LDA predicts that neutral Ga(i) in Al2GaSb2As (P3m1) (24-atom simulation cell) (remark: doubtful) has a net spin magnetization integrated over the cell of 0.000 μB and a largest on-site spin moment of 0.000 μB.

PBE gives a neutral N vacancy (site 1 of 8) in GeSi5N8 (Pm) (28-atom cell) a net spin magnetization integrated over the cell of 0.907 μB and a largest on-site spin moment of 0.151 μB.

rev-vdW-DF2 gives a neutral Te vacancy (next to 3 Sc) in ScGe2SbTe5 (P3m1) (36-atom cell) (remark: doubtful) a net spin magnetization integrated over the cell of 0.449 μB and a largest on-site spin moment of 0.071 μB.

PBE predicts that a neutral Si vacancy (site 1 of 2) in Ge3Si3N8 (C2) (28-atom cell) has a net spin magnetization integrated over the cell of 4 μB and a largest on-site spin moment of 0.263 μB.

mBJ predicts that neutral V(Sn) in GeSiCSn (Pmn21) (32-atom simulation cell) (remark: doubtful: the moment doesn't fit the electron count, so bands are partly filled on this k-mesh) has a net spin magnetization integrated over the cell of 0.518 μB and a largest on-site spin moment of 0.202 μB.

PBEsol+D3(BJ) predicts that Se(I) in BiTeI (bismuth telluroiodide) (P63mc) (on 1 of 8 sublattice sites) (remark: doubtful: the moment doesn't fit the electron count, so bands are partly filled on this k-mesh) has a net spin magnetization integrated over the cell of 0.810 μB and a largest on-site spin moment of 0.123 μB.

LDA gives Mn(Fe) in FeGa3 (iron trigallide) (P42/mnm) (25% Mn doping) a net spin magnetization integrated over the cell of 1 μB and a largest on-site spin moment of 1.044 μB.

PBE gives Ag(Fe) in MoSi2-type Al2Fe (I4/mmm) (20% Ag doping) (remark: doubtful: the moment doesn't fit the electron count, so bands are partly filled on this k-mesh) a net spin magnetization integrated over the cell of 2.434 μB and a largest on-site spin moment of 0.743 μB.

PBE predicts that C(N) (next to 3 Ga and 1 In) in Al2GaIn2N5 (R3m) (on 1 of 15 sublattice sites) (remark: doubtful) has a net spin magnetization integrated over the cell of 0.148 μB and a largest on-site spin moment of 0.027 μB.

r2SCAN gives Ga(Si) in kalsilite AlKSiO4 (P31c) (on 1 of 6 sublattice sites) a net spin magnetization integrated over the cell of 1.002 μB and a largest on-site spin moment of 0.183 μB.

r2SCAN predicts that Ni(Pt) in PtRh (R-3m) (12.5% Ni doping) (remark: doubtful) has a net spin magnetization integrated over the cell of 3.785 μB and a largest on-site spin moment of 1.129 μB.

AM05 gives neutral V(Sn) (site 1 of 2) in ordered Sn0.75Ge0.25O2 (Cmmm) (24-atom simulation cell) a net spin magnetization integrated over the cell of 3.969 μB and a largest on-site spin moment of 0.705 μB.

WC predicts that neutral Li(V) in AlVLi2O4 (Pmmn) (32-atom simulation cell) has a net spin magnetization integrated over the cell of 4 μB and a largest on-site spin moment of 1.335 μB.

r2SCAN+rVV10 gives Si(Al) in AlBNP (P-6m2) (on 1 of 9 sublattice sites) (remark: doubtful: the moment doesn't fit the electron count, so bands are partly filled on this k-mesh) a net spin magnetization integrated over the cell of 0.555 μB and a largest on-site spin moment of 0.021 μB.

PBEsol+D3(BJ) gives Ga(Ge) (4-fold site) in ordered Sn0.5Ge2.5N4 (R-3m) (20% Ga doping) a net spin magnetization integrated over the cell of 0.982 μB and a largest on-site spin moment of 0.071 μB.

PBE gives Mn(Fe) (site 2 of 2) in Fe2SrP4O14 (P-1) (on 1 of 4 sublattice sites) (remark: not the ground state) a net spin magnetization integrated over the cell of 19 μB and a largest on-site spin moment of 3.816 μB.

PBE gives Se(Cl) in K2PdCl6 (potassium hexachloropalladate(IV)) (Fm-3m) (on 1 of 24 sublattice sites) (remark: doubtful) a net spin magnetization integrated over the cell of 1 μB and a largest on-site spin moment of 0.577 μB.

PBEsol predicts that Zr substituting for Ta in AlTaO4 (P2/c) (1 in 4) (remark: doubtful: the moment doesn't fit the electron count, so bands are partly filled on this k-mesh) has a net spin magnetization integrated over the cell of 0.863 μB and a largest on-site spin moment of 0.085 μB.

LDA predicts that neutral Al(i) in ordered AlP0.5As0.5 (R3m) (28-atom simulation cell) (remark: doubtful) has a net spin magnetization integrated over the cell of 0.000 μB and a largest on-site spin moment of 0.000 μB.

r2SCAN gives neutral V(N) (site 1 of 4) in SiGe3N4O2 (P1) (30-atom simulation cell) (remark: doubtful) a net spin magnetization integrated over the cell of 1 μB.

PBE+D3(BJ) predicts that N substituting for O (site 4 of 5) in Mg2Zn3O5 (R3m) (20% N) has a net spin magnetization integrated over the cell of 0.966 μB and a largest on-site spin moment of 0.970 μB.

HSE06+D3(BJ) predicts that Cu(Zn) (site 1 of 3) in Zn3Hg2S2Te3 (Cm) (on 1 of 9 sublattice sites) (remark: doubtful) has a net spin magnetization integrated over the cell of 0.000 μB and a largest on-site spin moment of 0.000 μB.

revPBE+D3(BJ) gives Cu(Zn) in ZnSiN2 (zinc silicon nitride) (R3m) (on 1 of 7 sublattice sites) a net spin magnetization integrated over the cell of 1 μB and a largest on-site spin moment of 0.340 μB.

HSEsol gives Sb(Si) in stishovite (silica) (P42/mnm) (on 1 of 8 sublattice sites) (remark: doubtful) a net spin magnetization integrated over the cell of 0.000 μB and a largest on-site spin moment of 0.000 μB.

LDA gives Bi(Te) (next to 1 Cd and 3 Hg) in HgCd2STe2 (P3m1) (on 1 of 8 sublattice sites) (remark: doubtful: the moment doesn't fit the electron count, so bands are partly filled on this k-mesh) a net spin magnetization integrated over the cell of 0.640 μB and a largest on-site spin moment of 0.205 μB.

PBEsol gives Cu substituting for Zn (site 2 of 2) in 4H-ZnS (P63mc) (under +1.6% of biaxial strain in the (0001) plane, 1 in 16) (remark: doubtful) a net spin magnetization integrated over the cell of 0.449 μB and a largest on-site spin moment of 0.147 μB.

rSCAN predicts that neutral Ga(As) in CuAu-ordered GaP0.5As0.5 (P-4m2) (32-atom simulation cell) (remark: doubtful: the moment doesn't fit the electron count, so bands are partly filled on this k-mesh) has a net spin magnetization integrated over the cell of 0.889 μB and a largest on-site spin moment of 0.113 μB.

PBEsol gives P(O) (6-fold site) in hexagonal lanthanum oxide (P-3m1) ((0001)-oriented, in-plane biaxial strain of +1.5%, 1 of 18 sites doped) a net spin magnetization integrated over the cell of 1 μB.

PBE predicts that Cl(O) (next to 1 Fe and 3 In) in FeMnIn2O6 (P-6m2) (16.7% Cl doping) (remark: not the ground state) has a net spin magnetization integrated over the cell of 9.094 μB and a largest on-site spin moment of 3.576 μB.

PBE0 gives As(Ge) (next to 1 Ge and 3 Si) in ordered Ge0.25Si0.75 (P3m1) (on 1 of 9 sublattice sites) (remark: doubtful) a net spin magnetization integrated over the cell of 0.500 μB and a largest on-site spin moment of 0.020 μB.

PBEsol predicts that As(Be) in B2 CoBe (on 1 of 16 sublattice sites) (remark: doubtful) has a net spin magnetization integrated over the cell of 3.426 μB.

PBE predicts that neutral Mg(W) in WMgSrBaO6 (F-43m) (40-atom simulation cell) has a net spin magnetization integrated over the cell of 4 μB and a largest on-site spin moment of 0.434 μB.